First-principles data

Q: What does B3LYP-D4/C-PCM with 12 explicit outer waters give for [Ga(C2HO4)(H2O)5]²⁺ dissolved in water (octahedral, singlet, ligand bound by 1 carboxyl O, protonated at carboxyl O; ligand, in any protonation state: oxalate)?
A: The average distance from gallium to the coordinated carboxyl oxygen is 1.988 Å, the ⟨r(Ga–OH2)⟩ is 1.994 Å, the number of hydrogen bonds donated to outer-sphere water molecules is 9 and the count of accepted hydrogen bonds from outer-sphere water is 1.

Q: What does B3LYP-D4/C-PCM with 12 explicit outer waters give for aqueous [Ga(C3H6NO2)(H2O)4]²⁺ (octahedral, singlet, ligand bound by 1 amine N and 1 carboxyl O; ligand, in any protonation state: L-alaninate)?
A: The average distance from gallium to the coordinated carboxyl oxygen is 1.981 Å, the average bond distance between Ga and the amine N of the ligand is 2.063 Å, the ⟨r(Ga–OH2)⟩ is 2.006 Å, the number of hydrogen bonds donated to outer-sphere water molecules is 8 and the count of accepted hydrogen bonds from outer-sphere water is 2.